Simulation summary

a free-standing (-111) film of 6 cation layers cut from monoclinic (P21/c) HfO2, with 2 H2O taken up on each face, doped with 1 Si for Hf per 44 Å² cell, dopants in the middle layers
functional: one-shot HSE06 on r²SCAN+rVV10 orbitals and geometries
remark: not checked against measurements; sensitive to the arrangement of H; the k-mesh can miss a band edge
surface ionization potential on the side where the vacuum level lies higher: 7.18 eV
ionization energy (IE) on the side with the lower vacuum energy: 7.12 eV
electron affinity E$_{ea}$ of the termination with the higher vacuum energy: 1.36 eV
electron affinity E$_{ea}$ of the termination with the lower vacuum energy: 1.30 eV
calculated band gap E$_g$ (counting any surface states): 5.8 eV

freestanding (112)-oriented tetragonal Hf$_{0.5}$Zr$_{0.5}$O$_2$ (P42/nmc) thin film with a thickness of 8 cation layers, 1 NH$_3$ adsorbed on each side of the slab per 37 Å² cell, Hf and Zr on alternating planes, indexed to a 3.6 × 3.6 × 5.2 Å bulk cell
functional: r²SCAN+rVV10
remark: the same calculation in HSE06 missed its lab check; it may have no barrier to the lower form; sensitive to the arrangement of H; only metastable; the k-mesh can miss a band edge
ionisation energy I from bulk E$_v$ at the face with higher E$_{vac}$: 7.38 eV
IP (bulk VBM, lower-vacuum-level side): 7.25 eV

a free-standing (001) film of 6 cation layers cut from antipolar orthorhombic (Pbca) ZrO2, indexed on a 10.1 × 5.3 × 5.1 Å cell, bare, doped with 1 Al for Zr and 1 interstitial H per 53 Å² cell, dopants in the second cation layer
functional: one-shot HSE06 on r²SCAN+rVV10 orbitals and geometries
remark: not checked against measurements; includes a lasting rearrangement of the host; the k-mesh can miss a band edge
IE (dopant-side face): 8.75 eV
IE (face away from the dopants): 7.54 eV
electron affinity (E$_{vac}$ − E$_C$), near-dopant face: 3.87 eV
electron affinity (EA) at the face farther from the dopants: 2.67 eV
calculated band gap E$_g$ (counting any surface states): 4.9 eV

substrate-free ZrO$_2$ film 6 cation layers thick, cut parallel to the (001) plane of the antipolar Pbca crystal, (hkl) on the 10.1 × 5.3 × 5.1 Å cell, no adsorbates, 1 Ge replacing Zr per 53 Å² in-plane cell, dopants in the mid-film layers
functional: one-shot HSE06 on r²SCAN+rVV10 orbitals and geometries
remark: not checked against measurements; the k-mesh can miss a band edge
surface ionization potential on the side where the vacuum level lies higher: 7.84 eV
ionization energy (IE) on the side with the lower vacuum energy: 7.70 eV
electron affinity E$_{ea}$ of the termination with the higher vacuum energy: 2.81 eV
electron affinity E$_{ea}$ of the termination with the lower vacuum energy: 2.66 eV
calculated band gap E$_g$ (counting any surface states): 5.0 eV

substrate-free HfO$_2$ film with a thickness of 6 cation layers, cut parallel to the (111) plane of the polar Pca21 crystal, polar c axis, OH⁻ groups added to the positive face and H⁺ ions to the negative face, 1 of each per 45 Å² surface cell
functional: one-shot HSE06 on r²SCAN+rVV10 orbitals and geometries
remark: this method missed its lab check; sensitive to the arrangement of H; the k-mesh can miss a band edge
E$_{vac}$ − E$_{VBM}$(bulk) at the positive polar surface: 7.81 eV
ionization energy (IE) from the bulk VBM at the face with negative polarization charge: 7.25 eV

a free-standing (110) film of 4 cation layers cut from rutile (P42/mnm) TiO2, 2×1 cell, with 1 × (3 O replaced by 2 N) on each face per 38 Å² cell
functional: one-shot HSE06 on r²SCAN+rVV10 orbitals and geometries
remark: this method missed its lab check; the k-mesh can miss a band edge
ionization energy from the bulk VBM averaged over both surfaces: 7.23 eV

freestanding (101)-oriented tetragonal Hf$_{0.5}$Zr$_{0.5}$O$_2$ (P42/nmc) thin film with a thickness of 6 cation layers, indices based on a 3.6 × 3.6 × 5.2 Å cell, Hf/Zr alternating planes, bare surfaces, 1 Zn at Hf sites with 1 V_O per 45 Å² cell, dopants in the central layers
functional: r²SCAN+rVV10
remark: not checked against measurements; the doped film is only metastable; the k-mesh can miss a band edge
surface ionization potential on the side where the vacuum level lies higher: 7.15 eV
ionization energy (IE) on the side with the lower vacuum energy: 6.91 eV
electron affinity E$_{ea}$ of the termination with the higher vacuum energy: 2.80 eV
electron affinity E$_{ea}$ of the termination with the lower vacuum energy: 2.55 eV
calculated band gap E$_g$ (counting any surface states): 4.4 eV

6-cation-layer unsupported (101) slab of anatase TiO$_2$ (space group I41/amd), 2×1, bare, 1 Si for Ti per cell (39 Å²), dopants in the cation layer just beneath the outermost one
functional: r²SCAN+rVV10
remark: not checked against measurements; the k-mesh can miss a band edge
IE (dopant-side face): 7.66 eV
IE (face away from the dopants): 7.67 eV
electron affinity (E$_{vac}$ − E$_C$), near-dopant face: 5.04 eV
electron affinity (EA) at the face farther from the dopants: 5.04 eV
calculated band gap E$_g$ (counting any surface states): 2.6 eV

m-ZrO$_2$ ($\bar{1}$11) slab in vacuum (P21/c, 6 cation layers), with 2 H2O taken up on each face, doped with 2 N for O and 1 O vacancy per 44 Å² cell, dopants in the outermost cation layer
functional: r²SCAN+rVV10
remark: not checked against measurements; sensitive to the arrangement of H; the k-mesh can miss a band edge
IE (dopant-side face): 5.69 eV
IE (face away from the dopants): 6.53 eV
electron affinity (E$_{vac}$ − E$_C$), near-dopant face: 1.58 eV
electron affinity (EA) at the face farther from the dopants: 2.42 eV
calculated band gap E$_g$ (counting any surface states): 4.1 eV

substrate-free HfO$_2$ film with a thickness of 6 cation layers, cut parallel to the (100) plane of the polar Pca21 crystal, polar axis along c, 1×2 supercell, clean surfaces, 2 Sc substituting for Hf in the outermost cation layer, 1 O vacancy, both per 51 Å² supercell
functional: r²SCAN+rVV10
remark: not checked against measurements; the k-mesh can miss a band edge
IE (dopant-side face): 7.25 eV
IE (face away from the dopants): 7.67 eV
electron affinity (E$_{vac}$ − E$_C$), near-dopant face: 3.00 eV
electron affinity (EA) at the face farther from the dopants: 3.42 eV
calculated band gap E$_g$ (counting any surface states): 4.2 eV

m-HfO$_2$ (001) slab in vacuum (P21/c, 6 cation layers), Ta,N co-doped 2×1 cell, 1 Ta on Hf and 1 N on O per 53 Å² cell, bare, dopants in the second cation layer
functional: one-shot HSE06 on r²SCAN+rVV10 orbitals and geometries
remark: not checked against measurements; the k-mesh can miss a band edge
IE (dopant-side face): 7.95 eV
IE (face away from the dopants): 8.17 eV
electron affinity (E$_{vac}$ − E$_C$), near-dopant face: 2.76 eV
electron affinity (EA) at the face farther from the dopants: 2.99 eV
calculated band gap E$_g$ (counting any surface states): 5.2 eV

substrate-free Hf$_{0.5}$Zr$_{0.5}$O$_2$ film with a thickness of 6 cation layers, cut parallel to the (111) plane of the polar Pca21 crystal, polar axis c, Hf and Zr in alternate planes, with 1 × (OH⁻ added on the positive face and H⁺ added on the negative face), doped with 1 Ge for Hf per 45 Å² cell, dopants in the outermost cation layer at the polarization's positive face
functional: r²SCAN+rVV10
remark: not checked against measurements; sensitive to the arrangement of H; the k-mesh can miss a band edge
ionization potential E$_{vac}$ − E$_{VBM}$ at the positively polarized surface: 7.77 eV
IP on the negative side of the polarization: 5.99 eV
EA (positive polar face): 3.66 eV
E$_{ea}$ (negatively polarised face): 1.89 eV
calculated band gap E$_g$ (counting any surface states): 4.1 eV

m-Hf$_{0.5}$Zr$_{0.5}$O$_2$ (001) slab in vacuum (P21/c, 6 cation layers), 2×1 lateral cell, Hf and Zr alternating plane by plane, bare surfaces, 2 Sm on Hf sites and 1 O vacancy per 53 Å² cell, dopants in the second cation layer in from the face with the lower vacuum level before doping
functional: r²SCAN+rVV10
remark: not checked against measurements; the k-mesh can miss a band edge; 4f levels left out
ionization potential, face with the higher vacuum level before doping: 8.14 eV
ionisation potential at the surface with the lower vacuum level before doping: 6.97 eV
electron affinity on the side that had the higher vacuum level in the undoped film: 4.31 eV
electron affinity on the side that had the lower vacuum level in the undoped film: 3.14 eV
calculated band gap E$_g$ (counting any surface states): 3.8 eV